With r²SCAN, we obtain for an O vacancy with added 2 F near the interface of amorphous SiO2 on amorphous InGaZnO4 (model 2) (1.7 Å into the amorphous SiO2 from interface 1) (remark: one site in one model; includes a wider rearrangement of the stack; not checked against measurements) a dissociation energy into 2 separate interstitial F atoms 5.4 Å into amorphous SiO2 (positive if bound), Fermi level at the valence band maximum of amorphous InGaZnO4 of 5.94 eV and an E_B (bound if positive) relative to 2 separate interstitial F atoms at 5.4 Å in a-SiO2, for E_F = E_midgap(a-InGaZnO4) of 7.45 eV.